First-principles data

ZrCrCN (R3m), (11-20) slab, film thickness 9.4 Å by GGA-PBEsol (remark: not the ground state; doubtful) => work function 3.21 eV
AlPtTh (P-62m), (10-10) slab, film thickness 6.2 Å by r2SCAN+SOC => work function 2.87 eV